Computed values

- MoS2, two-dimensional structure, bilayer, 180° twist, S above a hollow site: DFT-HSE06 calculated smallest direct gap 2.374 eV